| formula | symmetry | system | functional | remark | equilibrium activation enthalpy of vacancy-assisted diffusion, with its most stable site as the zero of energy [eV] |
|---|---|---|---|---|---|
| Ir | Fm-3m | dissolved Ru | RPBE on r²SCAN geometries | the same calculation in r2SCAN missed its lab check on differences between solutes | 4.08 |
| ruthenium metal | P6_3/mmc, No. 194 | copper impurity atoms dissolved | r²SCAN | this method missed its lab check on differences between solutes | 4.67 |
| W | Im-3m | dissolved Li | r²SCAN | this method missed its lab check on differences between solutes | 5.45 |